First-principles data

Compound, Symmetry, Case, Method, Remark, Surface energy [J/m^2], lab value
Ta2C, P63/mmc, (10-13) surface, DFT (r2SCAN), -, 2.85, -
Zr3TaC4, C2/m, (31-1) surface, DFT (r2SCAN), -, 1.63, -
tetragonal LaMg2Zn4(110) surface, I4/mmm, -, DFT (r2SCAN), -, 0.90, -
orthorhombic TiNb3S6(100) surface, Pmma, -, r2SCAN+rVV10, -, 1.10, -
monoclinic Ca2MgTeO6(110) surface, P21/c, -, DFT (r2SCAN), -, 1.55, -
K2Sn2S5, C2/c, (010) surface, DFT (r2SCAN), -, 0.21, -
tetragonal CdF2·2H2O(114) surface, I-4m2, -, r2SCAN+rVV10, perhaps lowered by a distortion, 0.43, -
Ag3ScSb2S6, R-3, (10-11) surface, DFT (r2SCAN), may be polar, 0.59, -
normal spinel MgAl2O4(110) surface, -, -, DFT (r2SCAN), -, 2.08, "MgAl2O4 (spinel, Fd-3m): mean surface energy 1.8 J/m² (surface enthalpy, derived indirectly, oxide melt solution calorimetry)"
Ag4PbMg2SnS8, P-4, (103) surface, r2SCAN+rVV10, may be polar, 0.60, -
triclinic CsRbPdGe2(001) surface, P-1, -, DFT (PBEsol), -, 0.24, -
monoclinic Li2BiSbO6(111) surface, P2/c, -, DFT (r2SCAN), -, 1.14, -
Cs2AuF, Pnma, (001) surface, r2SCAN+rVV10, -, 0.22, -
InAlSe2, I4/mcm, (100) surface, r2SCAN+rVV10, perhaps lowered by a distortion, 0.31, -
tetragonal CaTiAl4(001) surface, P4/nmm, -, DFT (r2SCAN), -, 0.50, -
monoclinic Mg3Te2Se(22-1) surface, Cc, -, r2SCAN+rVV10, -, 0.62, -